Calculated properties

When the neutral Nb vacancy in β-Nb₂N (No. 162) (supercell of 27 atoms, under nitrogen-rich conditions) is calculated with MACE-MPA-0 (machine-learned potential), the defect formation enthalpy ΔH_f is 1.24 eV.
We ran PBEsol on Zn₅S₃Se₂(112̄0) (No. 160) (5.8 Å thick layer) and found that its IP is 5.96 eV.
When Co substituting for Mn in Mn2AlB2 MAB phase (Cmmm) (1 in 10) is calculated with PET-OMat-S (machine-learned potential), the substitution energy E_sub is 0.54 eV.
We ran PBEsol on the (110) surface of FeNiB (Fmmm) (3.6 Å film) and found that its mean density of states in a window of roughly ±0.2 eV centred on E_F is 0.983 states/eV per atom, its spin polarization ratio near the Fermi energy is -46.63 % and its maximum atom-resolved spin moment is 2.567 μB.
We ran r²SCAN on NiTeSe(112̄0) (No. 156) (3.7 Å thick layer) (remark: doubtful: it includes the strain energy of another functional's geometry) and found that its surface energy is 0.42 J m-2.
When substitutional W on the vanadium site in cubic Laves phase HfV₂ (1/16 substitution) is calculated with PBE, the substitution energy E_sub is -0.52 eV.
We ran revPBE on the (100) surface of cuprostibite (Cu₂Sb) (4.0 Å thick layer) and found that its calculated electronic band gap is 0.00 eV. Measurements on bulk Cu2Sb (P4/nmm) find a band gap of 0 eV (a metal, no gap).
When a neutral Se antisite on the Ge site (site 1 of 2) in a sheet of GeAsSe (24-atom supercell) is calculated with HSE06@PBE, the calculated largest gap near E_F is 1.506 eV and the calculated E_LUMO − E_HOMO is 1.506 eV.
We ran PBE on the (001) surface of rock-salt ZrC (Fm-3m) (18.7 Å film) and found that its mean density of states in a window of roughly ±0.2 eV centred on E_F is 0.118 states/eV per atom.
When MnCo₂Ge (No. 225) is calculated with r²SCAN (remark: doubtful: the average over energy may be far from the value at the Fermi level itself, and can even change the other way), the spin polarization ratio near the Fermi energy is 62.29 %.
We ran PBE on HfGeSi2O8 (I-4m2) and found that its cell volume per atom is 10.4 Å^3/atom.
We ran PBE on a two-dimensional structure of HfSn₂Te₃S₂Se and found that its mean nearest-neighbor separation is 2.683 Å, its distance between the outermost atomic planes is 3.555 Å, its cell parameter a is 3.821 Å, its b-axis lattice constant is 20.97 Å, its mean separation ⟨d⟩ between sulfur and its 3 closest neighbors is 2.625 Å and its mean separation ⟨d⟩ between tellurium and its 3 closest neighbors is 2.963 Å.
We ran PBE+D3(BJ) on Mg substituting for Cd in Li2CdPb (Fm-3m) (1 in 8) (remark: doubtful: it includes the strain energy of another functional's geometry) and found that its substitution energy E_sub is -0.04 eV.
We ran PBEsol+D3 on GaAlNP(112̄0) (No. 156) (3.5 Å thick layer) (remark: doubtful: it includes the strain energy of another functional's geometry) and found that its surface energy is 0.71 J m-2.
We ran r²SCAN on a neutral O vacancy (site 4 of 4) in MgZn3O4 (P3m1) (32-atom cell, from the pure elements) (remark: doubtful: it includes the strain energy of another functional's geometry) and found that its defect formation enthalpy ΔH_f is 4.03 eV.
We ran LDA on Si₄C₂SnGe (No. 82) and found that its bulk modulus B_0 is 128 GPa.